Computed values

Be2F4Li3O4P (space group I-4) was studied in the Bethe-Salpeter equation (on r2SCAN's bands), where its binding energy of the lowest singlet exciton by the Bethe-Salpeter equation equals 1.710 eV, its height of the first bright exciton above the lowest singlet equals 724 meV, its separation of the lowest singlet from the first that isn't dark equals 80 meV, its total oscillator strength of the first bright exciton equals 0.24 per nm³, its best-polarised oscillator strength of the first bright exciton equals 0.7 per nm³ and its height of the lowest singlet exciton above the lowest triplet equals 214.8 meV.

Within the Bethe-Salpeter equation (on r2SCAN's bands), F12InLi3Y2 (space group C2/c) (gap: G0W0) is found to have a binding energy of the lowest singlet exciton by the Bethe-Salpeter equation of 1.878 eV, a total oscillator strength of the first bright exciton of 0.14 per nm³, a best-polarised oscillator strength of the first bright exciton of 0.4 per nm³ and a height of the lowest singlet exciton above the lowest triplet of 163.9 meV.